Calculated properties

Sr4NiPt11Ga16 (I4mm)
functional: hybrid DFT (HSE06)
density of states within about 0.4 eV of the Fermi level: 0.328 states/eV per atom

Cs2LuAgF6 (110) (Fm-3m), 12.9 Å thick film
functional: WC
electron affinity: 3.08 eV